Formula; Symmetry; System; Method; Remark; ΔEf [eV]
Ba2SrPd9; C2/m; neutral Sr interstitial, 36-atom cell, from the pure elements; PET-MAD-S 1.6 (machine-learned potential); -; 1.35
BaMg2Au2; I4/mmm; neutral Mg vacancy, 25-atom cell, from the pure elements; PET-MAD-S 1.6 (machine-learned potential); -; 1.11
RhCaSiN; P4/nmm, tetragonal; neutral nitrogen-on-silicon antisite, 32-atom cell, chemical potentials of the pure elements; optPBE-vdW; doubtful: it includes the strain energy of another functional's geometry; 3.05
Sc-Ti compound ScTi3; Pmmn, orthorhombic; neutral scandium-on-titanium antisite (site 1 of 2), in the titanium-rich limit, using a cell of 32 atoms; SCAN+rVV10; doubtful: it includes the strain energy of another functional's geometry; -0.03
niobium gold zinc carbide Nb4AuZnC2; P-6m2, hexagonal; neutral carbon interstitial, 32-atom cell, chemical potentials of the pure elements; HSE; doubtful: it includes the strain energy of another functional's geometry; 1.29
scandium tin antimonide Sc5Sn2Sb; I4/mcm, tetragonal; neutral antimony-on-tin antisite, 32-atom cell, chemical potentials of the pure elements; GGA-PBEsol; -; -0.47
Ga2AlN3; C2221; neutral H interstitial, 48-atom cell, from the pure elements; HSE; doubtful: it includes the strain energy of another functional's geometry; 3.48
Y4SiSeS2; P2/m, monoclinic; neutral selenium monovacancy, 32-atom cell, chemical potentials of the pure elements; PET-MAD-S 1.6 (machine-learned potential); -; 4.42
rhodium aluminum germanide RhAl6Ge2; P31m, trigonal; neutral rhodium-on-germanium antisite, 54-atom cell, chemical potentials of the pure elements; HSE; doubtful: it includes the strain energy of another functional's geometry; -2.67
lithium magnesium iodide Li2MgI4; Cmmm, orthorhombic; neutral lithium monovacancy, 42-atom cell, chemical potentials of the pure elements; AM05; doubtful: it includes the strain energy of another functional's geometry; 3.17
scandium iridium phosphide Sc2Ir5P2; P4/mmm, tetragonal; neutral iridium monovacancy (12-fold site), 36-atom cell, chemical potentials of the pure elements; PET-OMat-S (machine-learned potential); -; 1.82
Zn-Ga-Al compound Zn3Ga3Al; R-3, rhombohedral; neutral zinc-on-gallium antisite, 28-atom cell, chemical potentials of the pure elements; r2SCAN+SOC; doubtful: it includes the strain energy of another functional's geometry; 0.02
GaIn2PSb2; I-4m2, tetragonal; neutral gallium-on-antimony antisite, 30-atom cell, chemical potentials of the pure elements; GGA-PBEsol; -; 1.11
molybdenum nitride Mo2N; Pmmn, orthorhombic; neutral molybdenum monovacancy (14-fold site), in the nitrogen-rich limit, using a cell of 24 atoms; GGA-PBEsol; -; 2.62
Ta-Mo compound Ta3Mo; P-1, triclinic; neutral tantalum monovacancy (site 3 of 3), in the tantalum-rich limit, using a cell of 32 atoms; r2SCAN+SOC; doubtful: it includes the strain energy of another functional's geometry; 3.39
Cd5ZnS3Se3; Pm; neutral Cd vacancy (site 4 of 5), 24-atom cell, from the pure elements; SG4; -; 3.43
Zn3CdSe3Te; R3m, rhombohedral; neutral zinc-on-tellurium antisite, 32-atom cell, chemical potentials of the pure elements; r2SCAN+D4; -; 3.88
Ga4Se3S; Pmn21; neutral H interstitial, 32-atom cell, from the pure elements; SevenNet-l3i5+D3(BJ) (machine-learned potential); -; 0.40
Cu-Al compound CuAl7; P1, triclinic; neutral aluminum monovacancy (next to 11 Al and 1 Cu), in the copper-rich limit, using a cell of 32 atoms; SevenNet-0 (machine-learned potential); -; 0.31
Fe-Pd-Ni compound Fe6PdNi5; Cmmm, orthorhombic; neutral iron monovacancy (next to 4 Fe, 6 Ni and 2 Pd), 36-atom cell, chemical potentials of the pure elements; GGA-PBEsol; -; 1.83
MoK2O3S; C2/m, monoclinic; neutral molybdenum interstitial, 28-atom cell, chemical potentials of the pure elements; HSE; -; 3.49
VCr2Mn3; P4/mmm; neutral Mn vacancy (next to 4 Cr and 4 V), 24-atom cell, from the pure elements; GGA-PBEsol; -; 2.11
strontium iron tin oxide Sr3Fe2SnO9; P-3, trigonal; neutral strontium monovacancy (site 1 of 2), 45-atom cell, chemical potentials of the pure elements; r²SCAN; -; 8.99
GaAl3As4; P3m1; neutral Al vacancy (site 6 of 6), 64-atom cell, from the pure elements; r²SCAN; -; 4.30